Compound & Space group & Theory & Bulk elastic modulus [GPa] \\
\hline
Hf3ZrC & Pm-3m & HSE06 & 138 \\